| Crystal | Space group | System | Method | Remark | Result |
|---|---|---|---|---|---|
| ordered Cd$_{0.8}$Zn$_{0.2}$Te | Imm2 | -3% biaxial (001) strain at constant perpendicular cell length | bond-order (force field) | - | strain energy per atom 17.18 meV per atom; average in-plane stress (tensile positive) -2.946 GPa |
| ordered Ga$_{0.125}$Al$_{0.875}$As$_{0.5}$Sb$_{0.5}$ | Cm | ε$_{biax}$ = -1.5% in the (100) plane | PET-MAD-S 1.6 (machine-learned potential) | - | strain energy per atom 5.188 meV per atom; average in-plane stress (tensile positive) -2.143 GPa |
| ordered Cs$_{0.5}$Li$_{0.5}$I | P$\bar{3}$m1 | - | PBE | - | c$_{11}$ 17.83 GPa; c$_{12}$ 7.44 GPa; c$_{13}$ 7.84 GPa; c$_{33}$ 32.80 GPa; c$_{44}$ 7.16 GPa |
| orthorhombic lanthanum vanadite | - | - | PBEsol | - | DOS within ~0.4 eV of E$_{F}$ 0.496 states/eV per atom; spin polarisation near the Fermi level 86.38 % |
| Sn$_{2}$SbNbO$_{6}$ | Pmm2 | - | PBE | - | computed lowest direct band-gap energy E$_{dir}$ 1.222 eV |
| Al$_{2}$Mo | Fm$\bar{3}$m | - | r2SCAN | doubtful | largest atomic spin magnetic moment 1.745 μB |
| Sn$_{2}$Cu$_{3}$Ag$_{3}$ | Pmm2 | ε$_{biax}$ = -3% in the (001) plane | PBEsol | - | longest center-to-vertex distance in the Ag coordination polyhedron 3.173 Å; strain component in the direction normal to (001) 4.970 % |
| FeLiSi$_{2}$ | Cmcm | - | PBE | - | volume 13.5 Å3/atom |